Simulation summary

DFT-PBE gives SnSiO4 [I41md, tetragonal] a ΔH_f of -2.00 eV atom⁻¹.